Calculated properties

Calculations on H3Cu2O3I (space group R-3m) with rSCAN yield a density of states within about 0.4 eV of the Fermi energy of 0.274 states/eV per atom, a spin polarization P close to the Fermi level of -79.67 % and a largest single-site spin moment (m_max) of 0.647 Bohr magnetons. With DFT (PBE), we obtain for GeMgN2 (space group P3m1, no. 156) a cell volume per atom of 12.3 Å³/atom. Calculations on Te (space group Pm-3m) with PW91 yield a density of states within about 0.2 eV of the Fermi energy of 0.560 states/eV per atom and an average Fermi velocity of 15.84 10⁵ m/s. In experiments on unstrained ZnS (zincblende, F-43m), the band gap is 3.8 eV (direct). Calculations on zinc-blende ZnS (space group F-43m) (+1% uniaxial strain along [111]) with HSE06@PBE yield a calculated VBM–CBM gap of 3.35 eV. With DFT (PBEsol), we obtain for Mo6PtAl (space group P-4m2) (-3% uniaxial strain along [100]) a density of states within about 0.4 eV of the Fermi energy of 0.723 states/eV per atom, a strain-induced change in total energy of 19.64 meV per atom and a uniaxial tensile stress (negative in compression) of -14.10 GPa. Calculations on CGeTi2 MAX phase (space group P6_3/mmc, no. 194) (uniaxial strain ∥ [0001]: +2%) with LAK (remark: doubtful) yield a density of states within about 0.2 eV of the Fermi energy of 0.387 states/eV per atom. With DFT (PBEsol), we obtain for Hf3O8Sn (space group Immm, no. 71) (remark: without LO-TO splitting) an ω_max(Γ) of 775 cm⁻¹. With PET-OMAD-S (machine-learned potential), we obtain for BrCl5Cs2Ge2 (space group Cmmm, no. 65) a lowest optical-branch frequency at the BZ center (negative for an imaginary mode) of -108.0 cm⁻¹. Calculations on GdFe6Ge5Si (space group Cmcm) with PBE+U yield a formation enthalpy of -0.29 eV atom⁻¹. With MACE-MPA-0 (machine-learned potential), we obtain for CN3Ti4 (space group Cmmm, no. 65) a formation enthalpy of -1.59 eV atom⁻¹. Calculations on HfO6Pb2Ti (space group Imm2, no. 44) with DFT (PBEsol) yield a lowest optical-branch frequency at the BZ center (negative for an imaginary mode) of -59.95 cm⁻¹, a mean electronic dielectric constant ε∞ of 6.876 and a static refractive index n(0) averaged over directions of 2.622. Calculations on Sr2ZrPbO6 (space group P4/mmm) with DFT (PBE) yield a cell volume per atom of 15.1 Å³/atom.